DFT results

GaAs in No. 216, substitutional Sn on the Ga site at the As-core 30° Shockley partial, Burgers vector 1/6⟨112⟩, line along ⟨110⟩, glide plane (111), core structure: glide set, with its core atoms paired along the line, one defect per 16.0 Å of line / r2SCAN (remark: not checked against measurements; includes the potential of a charged line, which depends on the cell) / (+1/-1) transition level above the bulk valence band maximum for the defect at the dislocation core: 0.40 eV
InP in F-43m, P vacancy at the In core of the 90° Shockley partial, Burgers vector 1/6⟨112⟩, line along ⟨110⟩, glide plane (111), core structure: glide set, with the double-period reconstruction, one defect per 16.7 Å of line / HSE06 on r2SCAN geometries (remark: not checked against measurements; includes the potential of a charged line, which depends on the cell) / (+1/0) transition level above the bulk valence band maximum for the defect at the dislocation core: 1.30 eV